First-principles data

Calculations on an ordered monolayer of the thiol C7H8S (R-SH → RS* + ½ H2, R = benzyl) on pristine (111) facet of Au (molecular coverage 3.43 nm⁻², 1 per periodic cell) with rev-vdW-DF2 (remark: without the metal adatoms that real thiolates bind; without the herringbone reconstruction) yield a mean count of surface attachment bonds of 2 per molecule and a mean d(S_mol–Au_surf) of 2.46 Å. Calculations on an ordered monolayer of the aminosilane C10H17NSi (O-H* + R-SiMe2(NMe2) → O-SiMe2R* + HNMe2, R = phenyl) on α-quartz SiO₂(0001) surface with a geminal silanol density of 9.7 nm⁻² (molecular coverage 3.25 nm⁻², 2 per periodic cell) with rev-vdW-DF2 (remark: includes a rearrangement of the surface) yield a mean count of surface attachment bonds of 1 per molecule and a mean d(Si_mol–O_surf) of 1.69 Å. Calculations on an ordered monolayer of the phosphonic acid C2H7O3P (R-PO(OH)2 → RPO3H* + H*, R = ethyl, H* on a surface anion) on clean monoclinic HfO₂(001) (molecular coverage 3.79 nm⁻², 1 per periodic cell) with rev-vdW-DF2 yield a mean count of surface attachment bonds of 3 per molecule and a mean d(O_mol–Hf_surf) of 2.29 Å.